elementary step SiH₂OH* + * → SiHOH* + H* on Mo(321); rev-vdW-DF2 (remark: this method missed its lab check); activation energy from the adsorbed reactant: 0.07 eV
CCHC(C)CHCCHC(a) → CHCCHC(C)CHC(a) + C(a) on the ruthenium (101̄1) surface; RPBE//rev-vdW-DF2; activation energy from the adsorbed reactant: 1.26 eV
the reaction Al(CH3CH(CH2)CH3)(dmap)* → Al(CH3CH(CH2)CH3)* + dmap* on Al/Ni-terminated NiAl(110), dmap: 1-dimethylamino-2-propoxide; optB88-vdW//rev-vdW-DF2 (remark: the same calculation in rev-vdW-DF2 missed its lab check; the saddle has no imaginary mode on a rigid slab; a much lower path may exist; DFT didn't follow the whole path); activation energy from the adsorbed reactant: 1.41 eV
reaction cyclo[C(CH2CH3)CH2CH2CH2CH2]* → cyclo[C(CH2CH3)CH2CH2CH2CH]* + H* on Ni/Si-terminated NiSi(010) (axes b < a < c); r²SCAN+rVV10//rev-vdW-DF2 (remark: the same calculation in rev-vdW-DF2 missed its lab check); activation energy from the adsorbed reactant: 1.11 eV
Ta(CH₃O)(NH₃)* → Ta(CH₃O)* + NH₃* on TaN(101̄1) (ε phase, N-term.); RPBE//rev-vdW-DF2; activation energy from the adsorbed reactant: 0.65 eV
the reaction Hhfac* → hfac* + H* on Ir(111), Hhfac: hexafluoroacetylacetone (enol), hfac: hexafluoroacetylacetonate; RPBE//rev-vdW-DF2 (remark: the reactant is unbound in this method, so this means little); activation energy from the adsorbed reactant: 0.60 eV
elementary step NBN* + * → BN* + N* on Rh(111); r²SCAN+rVV10//rev-vdW-DF2 (remark: the same calculation in rev-vdW-DF2 missed its lab check; the slab's lower magnetic state isn't used); activation energy from the adsorbed reactant: 1.11 eV
the reaction CH2NH2* → CH2* + NH2* on Si/Ti-terminated C54-TiSi2(131) (axes a < b < c); rev-vdW-DF2 (remark: this method missed its lab check); activation energy from the adsorbed reactant: 0.85 eV
CH₃C(O)CHC(CH₂)O* → CH₃C(CH)O* + CH₂CO* on Cu(111); optB88-vdW//rev-vdW-DF2 (remark: the same calculation in rev-vdW-DF2 missed its lab check; the top lies below the separated reactants or products); activation energy from the adsorbed reactant: 1.29 eV
the reaction Si2Cl6* → 2 SiCl3* on Si-terminated NbSi2(10-12) precovered with 3.9 CH3O per nm², 1.53 nm² cell; rev-vdW-DF2 (remark: this method missed its lab check on clean surfaces' barriers; the surface itself rearranges; the layer rearranges into a higher form than its reference, and a lower one may exist; an adsorbed state may be short-lived; only an estimate, as no saddle converged); activation energy from the adsorbed reactant: 0.82 eV
*MoI₂ → *MoI + *I on t-MoSi₂(112) (tetragonal phase, Si-terminated); r²SCAN+rVV10//rev-vdW-DF2 (remark: the same calculation in rev-vdW-DF2 missed its lab check); activation energy from the adsorbed reactant: 0.45 eV
fragmentation of SiH₃N(C(CH₃)(NCH(CH₃)₂))(CH(CH₃)₂) adsorbed on Co(0001) into the surface species SiH₃ and N,N'-diisopropylacetamidinate, iPr-amd: N,N'-diisopropylacetamidinate; optB88-vdW//rev-vdW-DF2 (remark: the same calculation in rev-vdW-DF2 missed its lab check; the path may rise further; it probably has a faster way to split; only an estimate, as no saddle converged; further bonds break past the saddle); activation energy from the adsorbed reactant: 0.35 eV; saddle-point energy with respect to the gaseous reactant: -0.36 eV
the reaction Mo(NH)Br* → MoNBr* + H* on Mo/N-terminated β-Mo2N(001); optB88-vdW//rev-vdW-DF2 (remark: the same calculation in rev-vdW-DF2 missed its lab check); activation energy from the adsorbed reactant: 1.08 eV